Within r2SCAN with HSE06 band edges, tungsten on the zinc site in MgZn₃Se₄ (space group No. 215) (an ordered alloy, with the pure elements as reservoirs) (remark: not checked against measurements) is found to have a defect formation energy at mid-gap of 4.06 eV and a stable charge state q at midgap EF of 2 e.